Task: estimate the DFT-PBEsol result for Sc6Zr2Fe in No. 139.
Answer: net spin moment 0.00 μB per atom

Task: estimate the r²SCAN+rVV10 result for Tl2BeGeTe4 in I-42m.
Answer: net spin moment 0.00 μB per atom

Task: estimate the r²SCAN0 result for CsLaCl4 in No. 36.
Answer: net spin moment 0.00 μB per atom

Q: What does DFT-r2SCAN give for Pb2Cu5O8 in Imm2?
A: The net spin moment is 0.07 μB per atom.

Task: estimate the DFT-r2SCAN result for K2LiLaBi2 in No. 115.
Answer: net spin moment 0.00 μB per atom

Task: estimate the r²SCAN+rVV10 result for K2MgCr2O8·2H2O in P-1.
Answer: net spin moment 0.00 μB per atom

Task: estimate the DFT-PBE result for LaOsGe in No. 129.
Answer: net spin moment 0.00 μB per atom

Q: What does r²SCAN+rVV10 give for Tl2SrTa2O7 in I4/mmm?
A: The net spin moment is 0.00 μB per atom.

Q: What does r²SCAN+rVV10 give for Rb2PtCl4 in P4/mmm?
A: The net spin moment is 0.00 μB per atom.

Task: estimate the DFT-r2SCAN result for LuIr2B2 in No. 70.
Answer: net spin moment 0.00 μB per atom

Task: estimate the DFT-PBE result for MoSi2-type Hf2Cu in I4/mmm.
Answer: net spin moment 0.00 μB per atom

Task: estimate the r²SCAN+D4 result for C5H3NCl4 in No. 1.
Answer: net spin moment 0.00 μB per atom